DFT results

* In2S3 [#60]: r²SCAN+rVV10, for its lowest face γ_s 0.57 J/m², surface ionization energy 6.38 eV